DFT results

Compound	Space group	Case	Theory	Remark	Result
amorphous In₂O₃ (a-In₂O₃)	-	O atom (bonded to 4 In; 3.23 Å from the defect) at an O vacancy (charge +2; the missing O was bonded to 3 In; nearest metals In at 2.5 Å, In at 2.9 Å, In at 3.2 Å, In at 3.6 Å and In at 3.8 Å)	LAK on r2SCAN geometries	such values missed their lab check; a learned potential made the glass; includes a lasting rearrangement of the glass	nuclear quadrupole coupling constant C_Q of ¹⁷O -2.93 MHz
monoclinic O₂Zr	No. 14	substitutional Mg impurity at the Zr site, direction-averaged, q = -2, n_def = 1e20 cm⁻³, carrier-phonon scattering not included	r2SCAN + T-matrix and Boltzmann transport	this method missed its lab check on dopants that give free carriers; the defect's scattering is probably a little low; the host's anharmonic force constants fit less well than usual	lattice thermal conductivity κL at 300 K including only the force-constant perturbation of the defect 8.68 W/m·K
OH-terminated α-cristobalite SiO₂(101), 4.9 single SiOH/nm²	-	reaction B-O-H* + HfCl4 → B-O-HfCl3* + HCl (next cycle's ligand exchange; following O-H* + BCl3 → O-BCl2* + HCl and then O-BCl2* + H2O → O-BCl(OH)* + HCl and then O-BCl(OH)* + H2O → O-B(OH)2* + HCl; the grafted B is bonded to one O of the surface), 1.63 nm² slab cell	RPBE//r2SCAN+rVV10	r2SCAN+rVV10 missed its lab check on barriers	activation energy from the adsorbed state 0.68 eV; TS energy vs. separated reactants 0.82 eV; reverse barrier height with respect to the products in their adsorbed state 0.31 eV; overall kinetic barrier for reaction and desorption (largest cumulative climb between any state and a later one) 0.82 eV
solid Cu2(C10H17N2)2 (C10H17N2 has SMILES CC1(C)CC2CC(C)(C)[N-]C2=N1)	-	molecular solid, SG Pbca, 4 f.u./cell	rev-vdW-DF2	-	calculated density 1.417 g/cc; minimum lattice parameter, min(a, b, c) 10.648 Å; length of the second-longest crystallographic axis 11.341 Å; largest lattice constant 17.766 Å; wavenumber of the lowest-lying optical phonon at the Brillouin zone center 23 cm^-1
monoclinic (P21/c) ZrO2 with Bi on 18.8% of the cation sites and compensating vacancies on 4.69% of the O sites	-	stress-free, one quasi-random Zr26Bi6O61 cell	HSE06	not checked against measurements	pseudocubic lattice parameter, shortest axis 5.242 Å; intermediate pseudo-cubic cell parameter 5.267 Å; largest of the three pseudocubic cell lengths 5.389 Å
H transfer from adsorbed NH₃ to adsorbed acac, giving Hacac* + NH₂*, on Cu(111)	-	Hacac: acetylacetone (enol), acac: acetylacetonate	rev-vdW-DF2	this method missed its lab check; a lower minimum lies just before the saddle	activation energy relative to the separately adsorbed reactants 0.81 eV
pristine (001) facet of C54-type TiSi₂	-	F atom (bonded to C; one of 3 alike) of intact adsorbed CF3COOH, coverage = 0.64/nm2	RPBE ΔSCF on r2SCAN+rVV10 geometries	not checked against measurements; the thin slab distorts; the surface is metastable, as it has a lower form	ΔBE(F 1s) vs. F bonded to C in CF₃COOH(g) (adsorbate-free surface work function Φ added) -2.29 eV
amorphous Ga₂O₃ (a-Ga₂O₃)	-	Ga atom (with a share of the trapped electrons; neighbours O at 1.90, 1.96 and 1.99 Å; nearest metal Ga at 2.49 Å; 1.62 Å from the defect) at an O vacancy (charge 0; the missing O was bonded to 3 Ga; nearest metals Ga at 1.6 Å, Ga at 1.6 Å, Ga at 3.0 Å, Ga at 3.1 Å and Ga at 3.8 Å)	HSE06 on r2SCAN geometries	such values missed their lab check; a learned potential made the glass	C_Q(⁷¹Ga) -26.0 MHz; asymmetry parameter η of the electric field gradient tensor 0.28